{"compound": "bare α-Al2O3(1-102)", "system": "etch step *OH + *OH → *O + H2O(g) (H2O forming from OH and a neighbouring OH; once the site has reacted with 2 HBr), 1.22 nm² cell", "method": "r²SCAN+rVV10", "O-H distance at the transition state (a bond that the reaction forms) [Å]": 1.14, "scissile O–H bond length in the transition structure [Å]": 1.37, "O-Al distance at the transition state (a bond that the reaction breaks, shortest of 3) [Å]": 1.86, "O-Al distance at the transition state (a bond that the reaction breaks, longest of 3) [Å]": 2.91, "TS imaginary frequency (lower bound) [1/cm]": 698}